According to PET-OMAD-S (machine-learned potential), elpasolite Cs2LiLaCl6 (space group Fm-3m) (+2.25% shear strain between [001] and [110]) has a strain energy of -1.579 meV atom⁻¹ and a shearing stress (τ) of -0.090 GPa. At the PBE level, Ga2InN3 (space group Cm) ((100) biaxial strain, ε∥ = +2%, ε⊥ = 0) shows a CBM effective mass of 0.06 m0. At the HSE06@PBE level, PtSnZr2S8 (space group C2/m) ((100)-plane biaxial strain: +2.4%) shows a calculated Eg (direct) of 1.277 eV. At the PBE level, NiCoFe2 (space group P4/mmm) (+1% uniaxial deformation along [001], cell otherwise fixed) shows a D(E) averaged from about 0.2 eV below to about 0.2 eV above EF of 1.147 states/eV per atom, an average band velocity magnitude at EF of 2.376 10⁵ m/s, a DOS spin polarization near EF of -75.31 % and a largest atomic spin magnetic moment of 2.670 μB.